Computed values

Q: What does r2SCAN meta-GGA give for near-interface N_O plus H in an a-HfO2/a-In2O3 stack (2.3 Å into the amorphous In2O3 from interface 1) (remark: one site in one model; includes a wider rearrangement of the stack; the passivant doesn't stay bonded at the defect; its depth differs with its charge; not checked against measurements)?
A: The binding energy (positive if bound) relative to interstitial H 4.9 Å into the amorphous In2O3 (Fermi level at the VBM of amorphous In2O3) is -0.14 eV, the binding energy (positive if bound) relative to interstitial H 4.9 Å into the amorphous In2O3 (Fermi level at mid-gap of amorphous In2O3) is -0.14 eV and the binding energy (positive if bound) relative to interstitial H 4.9 Å into the amorphous In2O3 (Fermi level at the CBM of amorphous In2O3) is 0.13 eV.